| Crystal | System | Theory | Remark | Interlayer binding energy (in AbC AbbA stacking) [meV/Å²] |
|---|---|---|---|---|
| parallel bilayer of GaSe-type InS on ZrSe2 sliding from AbC AbbA to AbC BccB stacking | sites lettered from the bottom, anions in capitals, strained to a common lattice | LDA | not checked against measurements; the LDA lacks long-range dispersion | 11.95 |